DD-PBE0 on HSE06 geometries predicts that S_N–v_Al in w-AlN (charge 0, spin 1, about Cs symmetry, nucleus: N with 4 Al at 1.89 to 1.90 Å, 2.9 Å from the atom with the most spin, mean of 2 alike, the lower in isotropic coupling's size of 2 such) has an isotropic ¹⁴N hfcc of 1.71 MHz, a ¹⁴N dipolar HFCC A_dip (A∥ = A_iso + 2A_dip) of 0.91 MHz, a CQ(¹⁴N) of -0.04 MHz and a net unpaired spin inside the atomic Voronoi polyhedron of 0.030 electrons.
r2SCAN on HSE06 geometries gives Mg_B–v_N in h-BN in P63/mmc (at the measured lattice, charge -1, spin 1/2, about Cs symmetry, nucleus: N with 3 B at 1.47 Å and 1 Mg at 2.34 Å, 4.09 Å from the atom with the most spin) (remark: in a test radical the isotropic part was over 25% off the all-electron value) an isotropic ¹⁴N hfcc of 3.83 MHz and a ¹⁴N dipolar HFCC A_dip (A∥ = A_iso + 2A_dip) of 0.59 MHz.
r2SCAN on HSE06 geometries gives Cd on Ga's site next to Zn on Ga's site in wurtzite GaN in P63mc (charge -1, spin 1/2, about C1 symmetry, nucleus: N with 2 Ga at 1.91 to 1.92 Å, 1 Zn at 2.01 Å and 1 Cd at 2.22 Å, with the most spin) (remark: in a test radical the isotropic part was over 25% off the all-electron value) an isotropic ¹⁴N hfcc of 33.8 MHz and a ¹⁴N dipolar HFCC A_dip (A∥ = A_iso + 2A_dip) of 23.8 MHz.